Simulation summary

triclinic Mn3O16Sb2Ti3 [P1] by r2SCAN+U => ⟨q_Bader⟩(Mn) 1.90 e, ⟨q_Bader⟩(Ti) 2.38 e, ⟨q_Bader⟩(Sb) 3.07 e, ⟨q_Bader⟩(O) -1.19 e
orthorhombic Ag3BaSr [Cmcm] by r²SCAN => ⟨q_Bader⟩(Ba) 1.27 e, ⟨q_Bader⟩(Sr) 1.29 e, ⟨q_Bader⟩(Ag) -0.85 e
triclinic As4Cs6O28U5 [P-1] by r²SCAN => ⟨q_Bader⟩(Cs) 0.91 e, ⟨q_Bader⟩(U) 3.07 e, ⟨q_Bader⟩(As) 2.81 e, ⟨q_Bader⟩(O) -1.14 e
Pd2Pt3Zn2 [C2/m] by r²SCAN => ⟨q_Bader⟩(Pd) -0.15 e, ⟨q_Bader⟩(Pt) -0.30 e, ⟨q_Bader⟩(Zn) 0.60 e
6H-BaTcO3 [P63/mmc] by r²SCAN => ⟨q_Bader⟩(Ba) 1.61 e, ⟨q_Bader⟩(Tc) 2.04 e, ⟨q_Bader⟩(O) -1.21 e
triclinic C13H10BrN3O2 [P-1] by r2SCAN+rVV10 => ⟨q_Bader⟩(C) 0.34 e, ⟨q_Bader⟩(H) 0.08 e, ⟨q_Bader⟩(O) -1.18 e, ⟨q_Bader⟩(N) -0.92 e, ⟨q_Bader⟩(Br) -0.09 e
orthorhombic Au3Sr3Zn2 [Cmcm] by r²SCAN => ⟨q_Bader⟩(Sr) 1.36 e, ⟨q_Bader⟩(Au) -1.32 e, ⟨q_Bader⟩(Zn) -0.05 e
Mg14HfSn [Amm2] by r²SCAN => ⟨q_Bader⟩(Mg) 0.51 e, ⟨q_Bader⟩(Hf) -3.85 e, ⟨q_Bader⟩(Sn) -2.56 e
rhombohedral CuPt2Rh [R-3m] by r²SCAN => ⟨q_Bader⟩(Rh) 0.15 e, ⟨q_Bader⟩(Pt) -0.24 e, ⟨q_Bader⟩(Cu) 0.34 e
triclinic F12Mn3NaRb2 [P-1] by r2SCAN+U => ⟨q_Bader⟩(Rb) 0.93 e, ⟨q_Bader⟩(Na) 0.91 e, ⟨q_Bader⟩(Mn) 2.04 e, ⟨q_Bader⟩(F) -0.74 e
hexagonal Au3Cu3Ga [P63/m] by r²SCAN => ⟨q_Bader⟩(Cu) 0.20 e, ⟨q_Bader⟩(Au) -0.37 e, ⟨q_Bader⟩(Ga) 0.51 e
CaInVCl6 [P312] by r2SCAN+U+rVV10 => ⟨q_Bader⟩(Ca) 1.60 e, ⟨q_Bader⟩(In) 0.86 e, ⟨q_Bader⟩(V) 1.79 e, ⟨q_Bader⟩(Cl) -0.71 e
rhombohedral Br8CdK3Rb3 [R-3m] by r2SCAN+rVV10 => ⟨q_Bader⟩(Rb) 0.84 e, ⟨q_Bader⟩(K) 0.84 e, ⟨q_Bader⟩(Cd) 1.10 e, ⟨q_Bader⟩(Br) -0.77 e
CaGaNbO5 [C2/c] by r²SCAN => ⟨q_Bader⟩(Ca) 1.65 e, ⟨q_Bader⟩(Ga) 1.95 e, ⟨q_Bader⟩(Nb) 2.93 e, ⟨q_Bader⟩(O) -1.31 e
triclinic C26H24Br2CoN4O8 [P-1] by r2SCAN+rVV10 => ⟨q_Bader⟩(N) -1.34 e, ⟨q_Bader⟩(H) 0.25 e, ⟨q_Bader⟩(Co) 1.43 e, ⟨q_Bader⟩(C) 0.31 e, ⟨q_Bader⟩(O) -1.26 e, ⟨q_Bader⟩(Br) -0.10 e
rhombohedral Co8Fe4Ga3Si [R-3m] by r²SCAN => ⟨q_Bader⟩(Fe) 0.38 e, ⟨q_Bader⟩(Co) -0.29 e, ⟨q_Bader⟩(Ga) 0.22 e, ⟨q_Bader⟩(Si) 0.15 e
tetragonal Ca2CoGa4Ir3 [P-4m2] by r²SCAN => ⟨q_Bader⟩(Ca) 1.45 e, ⟨q_Bader⟩(Co) -0.08 e, ⟨q_Bader⟩(Ir) -1.42 e, ⟨q_Bader⟩(Ga) 0.36 e
Sr2Au3Zn2 [Cmcm] by r²SCAN => ⟨q_Bader⟩(Sr) 1.42 e, ⟨q_Bader⟩(Au) -1.06 e, ⟨q_Bader⟩(Zn) 0.18 e
tetragonal IrNiPdRh [P4mm] by r²SCAN => ⟨q_Bader⟩(Ni) 0.29 e, ⟨q_Bader⟩(Rh) 0.07 e, ⟨q_Bader⟩(Ir) -0.18 e, ⟨q_Bader⟩(Pd) -0.18 e
Cs(H3PO4)(H2PO4) [P21/c] by r²SCAN => ⟨q_Bader⟩(Cs) 0.94 e, ⟨q_Bader⟩(H) 0.67 e, ⟨q_Bader⟩(P) 3.88 e, ⟨q_Bader⟩(O) -1.51 e
2H-BaCoO3 by r2SCAN+U => ⟨q_Bader⟩(Ba) 1.65 e, ⟨q_Bader⟩(Co) 1.60 e, ⟨q_Bader⟩(O) -1.08 e
hexagonal In2O7Zn4 [P63/mmc] by r²SCAN => ⟨q_Bader⟩(Zn) 1.29 e, ⟨q_Bader⟩(In) 1.95 e, ⟨q_Bader⟩(O) -1.29 e
monoclinic LaPo4Tl5 [C2/m] by r2SCAN+rVV10 => ⟨q_Bader⟩(La) 1.64 e, ⟨q_Bader⟩(Tl) 0.32 e, ⟨q_Bader⟩(Po) -0.81 e
La8Zn2Al [C2/m] by r²SCAN => ⟨q_Bader⟩(La) 0.54 e, ⟨q_Bader⟩(Zn) -1.32 e, ⟨q_Bader⟩(Al) -1.69 e
tetragonal HfMo2 [I4/mmm] by r²SCAN => ⟨q_Bader⟩(Hf) 1.09 e, ⟨q_Bader⟩(Mo) -0.54 e
rhombohedral Au12La2Pd5 [R-3m] by r²SCAN => ⟨q_Bader⟩(La) 1.80 e, ⟨q_Bader⟩(Pd) -0.09 e, ⟨q_Bader⟩(Au) -0.27 e
monoclinic GeO2V [C2/m] by r2SCAN+U => ⟨q_Bader⟩(Ge) 0.66 e, ⟨q_Bader⟩(V) 1.92 e, ⟨q_Bader⟩(O) -1.29 e
KBa4Np3O12 [R-3] by r2SCAN+U => ⟨q_Bader⟩(K) 0.82 e, ⟨q_Bader⟩(Ba) 1.61 e, ⟨q_Bader⟩(Np) 2.63 e, ⟨q_Bader⟩(O) -1.26 e
C6H2O2Br4 [P21/c] by r2SCAN+rVV10 => ⟨q_Bader⟩(C) 0.20 e, ⟨q_Bader⟩(H) 0.63 e, ⟨q_Bader⟩(O) -1.21 e, ⟨q_Bader⟩(Br) -0.02 e
monoclinic Fe2GaO4 [C2/c] by r2SCAN+U => ⟨q_Bader⟩(Fe) 1.71 e, ⟨q_Bader⟩(Ga) 1.93 e, ⟨q_Bader⟩(O) -1.34 e
Mg5ZnIn8 [I-4] by r²SCAN => ⟨q_Bader⟩(Mg) 1.40 e, ⟨q_Bader⟩(Zn) -0.08 e, ⟨q_Bader⟩(In) -0.87 e
tetragonal Au3CuSr2Zn4 [P-4m2] by r²SCAN => ⟨q_Bader⟩(Sr) 1.45 e, ⟨q_Bader⟩(Cu) -0.33 e, ⟨q_Bader⟩(Au) -1.11 e, ⟨q_Bader⟩(Zn) 0.19 e